Simulation summary

According to hybrid DFT (HSE06), the zirconium–hafnium complex (Zr_La–Hf_La) in hexagonal lanthana (P-3m1) (charge +1, spin 1/2, about Cs symmetry, nucleus: La with 7 O at 2.39 to 2.65 Å, 4.0 Å from the atom with the most spin, mean of 2 alike) (remark: this charge is never the stable one; the isotropic part lacks core polarization) has a principal ¹³⁹La hyperfine value (smallest in size) of 18.4 MHz, a principal ¹³⁹La hyperfine value (middle in size) of 19.3 MHz and a principal ¹³⁹La hyperfine value (largest in size) of 20.3 MHz.